Computed values

PBEsol+SOC predicts that a substitutional iron impurity at the silver site (Fe_{Ag}) (6-fold site) in Ag4TeO4S (#198) (on 1 of 16 sublattice sites) (remark: doubtful: the moment doesn't fit the electron count, so bands are partly filled on this k-mesh) has a M_tot per cell of 3.249 μ_B, a largest local spin magnetic moment μ_spin of 3.049 μ_B and a maximum absolute m_orb over all atomic sites of 0.129 μ_B.
TM gives a neutral oxygen-site vacancy (V_{O}) in Cs3AuO (#194) (30-site supercell) (remark: doubtful) a M_tot per cell of 0.159 μ_B and a largest local spin magnetic moment μ_spin of 0.002 μ_B.
DFT (PBEsol) predicts that a substitutional copper impurity at the zinc site (Cu_{Zn}) (site 1 of 3) in Cd5Zn3Se6Te2 (#160) (on 1 of 9 sublattice sites) (remark: doubtful: it relaxed to a cell whose proportions differ from the given one's by over 8%) has a M_tot per cell of 0.361 μ_B and a largest local spin magnetic moment μ_spin of 0.053 μ_B.
r2SCAN meta-GGA gives a substitutional silicon impurity at the nitrogen site (Si_{N}) in B1 YN (on 1 of 27 sublattice sites) (remark: doubtful: the moment doesn't fit the electron count, so bands are partly filled on this k-mesh) a M_tot per cell of 0.778 μ_B and a largest local spin magnetic moment μ_spin of 0.259 μ_B.
HSE06 hybrid DFT predicts that a substitutional phosphorus impurity at the selenium site (P_{Se}) (site 3 of 4) in Mn3Se4Te2 (#156) (on 1 of 16 sublattice sites) has a M_tot per cell of 37.3 μ_B and a largest local spin magnetic moment μ_spin of 3.903 μ_B.
r2SCAN+D3(BJ)-ATM gives a neutral vanadium-site vacancy (v_{V}) (6-fold site) in MgV4O10 (#2) (30-site supercell) a M_tot per cell of 1 μ_B and a largest local spin magnetic moment μ_spin of 0.490 μ_B.
r2SCAN meta-GGA predicts that a substitutional bromine impurity at the selenium site (Br_{Se}) in AgAlGeSe4 (#82) (on 1 of 20 sublattice sites) has a M_tot per cell of 1 μ_B and a largest local spin magnetic moment μ_spin of 0.231 μ_B.
r2SCAN+D3(BJ)-ATM gives a substitutional palladium impurity at the aluminum site (Pd_{Al}) in YAP (YAlO3) (Pd doping level: 25%) a M_tot per cell of 1 μ_B and a largest local spin magnetic moment μ_spin of 0.601 μ_B.
PBEsol+SOC gives a neutral gallium-site vacancy (V_{Ga}) (site 4 of 4) in Ga2BP3 (#156) (48-site supercell) (remark: doubtful) a M_tot per cell of 0.988 μ_B.
r2SCAN meta-GGA gives a neutral P vacancy (site 2 of 6) in In6AlP6As (R3m) (42-atom cell) (remark: doubtful) a M_tot per cell of 0.333 μ_B and a largest local spin magnetic moment μ_spin of 0.035 μ_B.
DFT (PBEsol) gives a substitutional lithium impurity at the hafnium site (Li_{Hf}) in cubic Hf3N4 (on 1 of 12 sublattice sites) (remark: doubtful) a M_tot per cell of 0.144 μ_B and a largest local spin magnetic moment μ_spin of 0.010 μ_B.
DFT (PBEsol) predicts that Co substituting for Al (next to 3 C) in Al6C3N2 (R-3m) (1 in 18) (remark: doubtful: the moment doesn't fit the electron count, so bands are partly filled on this k-mesh) has a M_tot per cell of 1.625 μ_B and a largest local spin magnetic moment μ_spin of 1.035 μ_B.
r2SCAN+D3(BJ) predicts that a neutral chlorine-site vacancy (V_{Cl}) (site 2 of 8) in W6PCl17 (#44) (24-site supercell) has a M_tot per cell of 3 μ_B and a largest local spin magnetic moment μ_spin of 0.566 μ_B.
HSE06 hybrid DFT predicts that a substitutional phosphorus impurity at the copper site (P_{Cu}) in cuprite (Cu2O) (on 1 of 32 sublattice sites) has a M_tot per cell of 2 μ_B and a largest local spin magnetic moment μ_spin of 0.467 μ_B.
DFT-LDA gives a neutral Na-on-Al antisite in NaAlPb2O6 (R3) (40-atom cell) a M_tot per cell of 2 μ_B and a largest local spin magnetic moment μ_spin of 0.485 μ_B.
HSE06 hybrid DFT gives a neutral selenium-site vacancy (V_{Se}) in NaCrSe2 (#164) (36-site supercell) a M_tot per cell of 29 μ_B and a largest local spin magnetic moment μ_spin of 3.560 μ_B.
HISS gives a substitutional oxygen impurity at the nitrogen site (O_{N}) in Fe3PtN (#166) (on 1 of 7 sublattice sites) a M_tot per cell of 67.16 μ_B and a largest local spin magnetic moment μ_spin of 3.322 μ_B.
r2SCAN meta-GGA predicts that a substitutional bromine impurity at the selenium site (Br_{Se}) in a sheet of NiSe2 (Br doping level: 5.56%) has a M_tot per cell of 1 μ_B and a largest local spin magnetic moment μ_spin of 0.403 μ_B.
BEEF-vdW gives a substitutional titanium impurity at the bismuth site (Ti_{Bi}) in LaBiAl2O6 (#44) (on 1 of 4 sublattice sites) a M_tot per cell of 0.999 μ_B and a largest local spin magnetic moment μ_spin of 0.826 μ_B.
N12 predicts that a substitutional niobium impurity at the zirconium site (Nb_{Zr}) in Ba2ZrTiO6 (#225) (on 1 of 4 sublattice sites) (remark: doubtful) has a M_tot per cell of 0.331 μ_B and a largest local spin magnetic moment μ_spin of 0.112 μ_B.
r2SCAN meta-GGA predicts that Ni substituting for Cu in CuInTe2 (I-42d) (1 in 10) has a M_tot per cell of 1 μ_B and a largest local spin magnetic moment μ_spin of 0.811 μ_B.
HSE06 hybrid DFT predicts that neutral interstitial oxygen (O_{i}) in MgLa2FeO6 (#148) (40-site supercell) (remark: doubtful: the run may have ended in a false, metastable or unconverged electronic or spin state) has a M_tot per cell of 8 μ_B and a largest local spin magnetic moment μ_spin of 1.848 μ_B.
r2SCAN meta-GGA predicts that a neutral silicon-site vacancy (V_{Si}) (site 2 of 5) in GeSi5 (#9) (72-site supercell) (remark: doubtful: the moment doesn't fit the electron count, so bands are partly filled on this k-mesh) has a M_tot per cell of 1 μ_B and a largest local spin magnetic moment μ_spin of 0.175 μ_B.
vdW-DF-C09 gives a substitutional vanadium impurity at the titanium site in SrTiF6 (#225) (on 1 of 4 sublattice sites) a M_tot per cell of 1 μ_B and a largest local spin magnetic moment μ_spin of 0.935 μ_B.